compound; symmetry; functional; result
CaAl3AmO7; P21; r2SCAN; "minimum Al–O interatomic distance 1.74 Å; minimum Am–O interatomic distance 2.37 Å; minimum Ca–O interatomic distance 2.38 Å"
Rb2CuZnF6; I4/mmm; r2SCAN; "minimum Cu–F interatomic distance 1.92 Å; minimum Zn–F interatomic distance 1.93 Å; minimum Rb–F interatomic distance 2.86 Å"
Fr2RbBiBr6; P21/c; r2SCAN+rVV10; "minimum Bi–Br interatomic distance 2.86 Å; minimum Rb–Br interatomic distance 3.28 Å; minimum Fr–Br interatomic distance 3.66 Å"
Cs3Cu2HgCl9; P-3m1; r2SCAN+rVV10; "minimum Cu–Cl interatomic distance 2.44 Å; minimum Hg–Cl interatomic distance 2.65 Å; minimum Cs–Cl interatomic distance 3.52 Å"
Rb3AcBr6; P21/c; r2SCAN+rVV10; "minimum Ac–Br interatomic distance 3.02 Å; minimum Rb–Br interatomic distance 3.32 Å"
YRh3As2; C2/m; r2SCAN; "minimum Rh–As interatomic distance 2.35 Å; minimum Y–As interatomic distance 3.01 Å"
Hf3ZrBN3; Pm-3m; r2SCAN; "minimum Hf–B interatomic distance 2.30 Å; minimum Hf–N interatomic distance 2.30 Å; minimum Zr–N interatomic distance 2.30 Å"
Rb2TlGeBr5; Cmc21; r2SCAN+rVV10; "minimum Ge–Br interatomic distance 2.50 Å; minimum Tl–Br interatomic distance 3.08 Å; minimum Rb–Br interatomic distance 3.36 Å"
Y3PdZn8; R3m; r2SCAN; "first-neighbor distance r(Zn–Zn) 2.61 Å; minimum Y–Pd interatomic distance 2.93 Å; minimum Y–Zn interatomic distance 3.01 Å"
LaYRh2In4; Amm2; r2SCAN; "minimum La–Rh interatomic distance 2.71 Å; minimum Rh–In interatomic distance 2.74 Å; minimum Y–Rh interatomic distance 2.84 Å"
RbAg3Se2; C2/m; r2SCAN; "minimum Ag–Se interatomic distance 2.61 Å; minimum Rb–Se interatomic distance 3.51 Å"
KBeCrO3; P21/m; r2SCAN+U; "minimum Be–O interatomic distance 1.57 Å; minimum Cr–O interatomic distance 1.95 Å; minimum K–O interatomic distance 2.66 Å"
KLaPuBr6; P-31c; r2SCAN+rVV10; "minimum La–Br interatomic distance 2.96 Å; minimum Pu–Br interatomic distance 2.98 Å; minimum K–Br interatomic distance 3.24 Å"
BaMgAl; C2/m; r2SCAN; "first-neighbor distance r(Al–Al) 2.73 Å; minimum Mg–Al interatomic distance 2.85 Å; minimum Ba–Al interatomic distance 3.58 Å"
SrLa3Co; Cmmm; r2SCAN; "minimum La–Co interatomic distance 2.74 Å; first-neighbor distance r(Sr–Sr) 3.98 Å"
K4Pa3NpO12; Im-3m; r2SCAN; "minimum Np–O interatomic distance 2.15 Å; minimum Pa–O interatomic distance 2.17 Å; minimum K–O interatomic distance 3.07 Å"
Mg2Rh2AgZn5; P4/mbm; r2SCAN; "minimum Rh–Zn interatomic distance 2.53 Å; minimum Mg–Rh interatomic distance 2.60 Å; minimum Ag–Zn interatomic distance 2.77 Å"
rhombohedral KIO3; R3m; r2SCAN; "minimum I–O interatomic distance 1.82 Å; minimum K–O interatomic distance 2.94 Å"
Cs2OsBr2Cl4; I4/mmm; r2SCAN+rVV10; "minimum Os–Cl interatomic distance 2.34 Å; minimum Os–Br interatomic distance 2.51 Å; minimum Cs–Cl interatomic distance 3.63 Å"
C18H26N2O10P2; P-1; r2SCAN+rVV10; "minimum H–O interatomic distance 1.01 Å; minimum H–N interatomic distance 1.05 Å; minimum C–H interatomic distance 1.08 Å; minimum C–O interatomic distance 1.22 Å; first-neighbor distance r(C–C) 1.37 Å; minimum P–O interatomic distance 1.50 Å"
HPTeO5; P-1; r2SCAN; "minimum H–O interatomic distance 0.99 Å; minimum P–O interatomic distance 1.53 Å; minimum Te–O interatomic distance 2.14 Å"
Mn3Pd12Si; P4/mmm; r2SCAN; "first-neighbor distance r(Pd–Pd) 2.67 Å; minimum Pd–Si interatomic distance 2.67 Å; minimum Mn–Pd interatomic distance 2.75 Å"
BaPt2ZnIn; I-4m2; r2SCAN; "minimum Pt–In interatomic distance 2.69 Å; minimum Pt–Zn interatomic distance 2.69 Å; minimum Ba–Pt interatomic distance 3.41 Å"
AgCuOTe; P4/nmm; r2SCAN; "minimum Cu–O interatomic distance 1.93 Å; minimum Ag–Te interatomic distance 2.90 Å"